DFT results

## YAG (Y3Al5O12) [Ia-3d], Ni on Y's site
hybrid DFT (HSE06) results
d_min(Ni–O), q = +2: 1.88 Å
off-centre displacement of the Ni atom at charge +2: 0.72 Å
d_min(Ni–O), q = +1: 1.88 Å
off-centre displacement of the Ni atom at charge +1: 0.74 Å
d_min(Ni–O), q = 0: 2.05 Å
off-centre displacement of the Ni atom at charge 0: 0.46 Å

## ferroelectric LiTaO3 [R3c, #161], Ni_Ta
hybrid DFT (HSE06) results
d_min(Ni–O), q = +3: 1.75 Å
off-centre displacement of the Ni atom at charge +3: 0.54 Å
d_min(Ni–O), q = +2: 1.78 Å
off-centre displacement of the Ni atom at charge +2: 0.46 Å
d_min(Ni–O), q = +1: 1.81 Å
off-centre displacement of the Ni atom at charge +1: 0.33 Å

## ZrSiO4 [I41/amd], interstitial Ni
DFT (r2SCAN) results
d_min(Ni–O), q = +3: 1.83 Å
d_min(Ni–O), q = +2: 1.94 Å
d_min(Ni–O), q = +1: 1.90 Å
d_min(Ni–O), q = -2: 1.97 Å